Calculated properties

## zinc-blende Si0.5Ge0.5, boron in an interstitial position, an ordered alloy, net spin 1 μB at charge 0 and 0 μB at charge -1, in a metastable form at charge -1
DD-r2SCAN results
remark: one charge is never the lowest (negative U); a lower electronic state was found; such values missed their lab check
relaxation energy in charge state 0, from the equilibrium geometry of charge state -1: 0.26 eV
Huang–Rhys factor for lattice relaxation after the charge-state change -1 → 0, evaluated in charge state 0: 24
energy of the effective phonon mode at charge 0, 1D configuration coordinate for the 0/-1 transition: 11 meV
relaxation energy in charge state -1, from the equilibrium geometry of charge state 0: 0.27 eV
Huang–Rhys factor for lattice relaxation after the charge-state change 0 → -1, evaluated in charge state -1: 18
energy of the effective phonon mode at charge -1, 1D configuration coordinate for the 0/-1 transition: 15 meV